Calculated properties

| Compound | Symmetry | Functional | Remark | E<sub>form</sub> [eV/atom] |
|---|---|---|---|---|
| Ba<sub>2</sub>SrSb<sub>2</sub> | P-3m1 | RPA@r2SCAN | doubtful: it includes the strain energy of another functional's geometry | -1.18 |